DFT results

Calculations on $\mathrm{Fe_{Ga}}$-$\mathrm{O_{N}}$ in hexagonal GaN (charge 0, spin 2, about Cs symmetry, nucleus: Ga with 4 N at 1.91 to 1.97 Å, 3.18 Å from the atom with the most spin, mean of 2 alike) with PBEsol on HSE06 geometries yield a quadrupole coupling eQVzz/h of ⁶⁹Ga of -9.83 MHz and a net spin on the atom (in its Voronoi cell) of 0.007 electrons.
Calculations on $\mathrm{Ca_{Ga}}$-$\mathrm{Li_{Ga}}$ in monoclinic Ga$_{2}$O$_{3}$ (charge -2, spin 1/2, on the Ga site with 4 O at a mean 1.84 Å and the Ga site with 6 O at a mean 2.00 Å, about C1 symmetry, nucleus: Ga with 6 O at 1.84 to 2.12 Å, 4.14 Å from the atom with the most spin) with PBEsol on HSE06 geometries yield a quadrupole coupling eQVzz/h of ⁶⁹Ga of -24.0 MHz and a net spin on the atom (in its Voronoi cell) of 0.001 electrons.